Computed values

HSE06+D3 predicts that gold(III) chloride (AuCl3) (P21/c) ((001) in-plane biaxial strain of +1%) has a computed bandgap of 2.6 eV.

rVV10 predicts that C6H8O2 (C2/c) has a lowest zone-centre optic mode frequency (negative when imaginary) of 39.39 cm⁻¹.

MACE-MPA-0 (machine-learned potential) predicts that Ag3CuBr8 (silver copper bromide) (R-3m) has a V/N of 26 Å^3/atom.

EAM (force field) predicts that intermetallic CoNi4Ag3 (P4mm) has a V/N of 14 Å^3/atom.

DFT-r2SCAN gives Y2CN2O2 (P63/mmc) a G_VRH of 27.35 GPa, an E_VRH of 76.70 GPa, a second-order elastic constant C11 of 194.6 GPa, a second-order elastic constant C12 of 93.51 GPa and a second-order elastic constant C13 of 88.59 GPa.

DFT-r2SCAN gives SnGe3Se3Te (Amm2) a formation energy of -0.2 eV atom⁻¹.

r2SCAN+D3(BJ) predicts that Sr2TeI2 (P-3m1) has a V/N of 42 Å^3/atom.

DFT-r2SCAN predicts that Mg2Cd2ZnTe5 (Imm2) has a formation energy of -0.8 eV atom⁻¹.

DFT-PBEsol predicts that intermetallic CaTiIrAl (F-43m) has a bulk modulus B of 132 GPa.

DFT-r2SCAN predicts that La3TiSb5 (lanthanum titanium antimonide) (P63/mcm) (under uniaxial strain of -3% in the [11-20] direction) (remark: doubtful) has a mean density of states in a window of roughly ±0.4 eV centred on EF of 0.378 states/eV per atom.

rVV10 gives niobium disulfide (NbS2) (P63/mmc) (initialized in the P63/mmc phase) a computed bandgap of 0.0 eV. Experiment gives NbS2 (phase not stated) a band gap of 0 eV (a metal, no gap).

GW (G₀W₀@HSE06) gives Cs2La2TeSe3 (P3m1) ((11-20) in-plane biaxial strain of +2%) a computed bandgap of 2.8 eV.

WC gives HfRu4Zn2Ge (hafnium ruthenium zinc germanide) (P4/mmm) a formation energy of -0.3 eV atom⁻¹.

optB88-vdW predicts that Na2Zn2AsP (P-4m2) has a formation energy of -0.4 eV atom⁻¹.

SevenNet-l3i5 (machine-learned potential) gives α-GaAgO2 (R-3m) a formation energy of -1.2 eV atom⁻¹.

PBE0 gives Mg2Al2Se5 (P-3m1) (+3% shear strain between [1-100] and [0001]) a computed bandgap of 2.9 eV.

PBEsol+D3(BJ) gives ZnGaAlS4 (I-4) (+2.4% biaxial strain in the (001) plane) an orientationally averaged effective hole mass (harmonic average) of 0.551 m₀.

DFT-r2SCAN gives Rb3KHg2Pb2 (Pm) a V/N of 42 Å^3/atom.

DFT-PBEsol gives LuAuSnS3 (lutetium gold tin sulfide) (Cmcm) a V/N of 23 Å^3/atom.

DFT-PBEsol predicts that Sc5As4S (I4/mmm) has a formation energy of -1.6 eV atom⁻¹.

PET-OMAD-S (machine-learned potential) predicts that A15 trimolybdenum silicide (Pm-3n) (under uniaxial strain of -1.5% in the [001] direction) has a strain energy Es of 4.491 meV/atom and a tension-positive uniaxial stress of -6.824 GPa.

DFT-r2SCAN gives NaIrS2 (sodium iridium sulfide) (P-3m1) a computed bandgap of 1.4 eV.

DFT-PBEsol gives intermetallic TaIr3 (I4/mmm) a second-order elastic constant C33 of 575.2 GPa, a second-order elastic constant C44 of 255.3 GPa, a Hill-averaged Poisson ratio of 0.248, a longitudinal sound speed in the polycrystalline material of 5.449 km s⁻¹, an isotropic aggregate VS of 3.155 km s⁻¹ and a Debye temperature from elastic wave velocities of 425.7 K.

MACE-MPA-0 (machine-learned potential) predicts that Na2TaNbO6 (sodium tantalum niobium oxide) (R3) has a G_VRH of 57.67 GPa, an E_VRH of 147.4 GPa, a second-order elastic constant C11 of 208.4 GPa, a second-order elastic constant C12 of 68.77 GPa, a second-order elastic constant C13 of 64.16 GPa and a second-order elastic constant C33 of 186.7 GPa.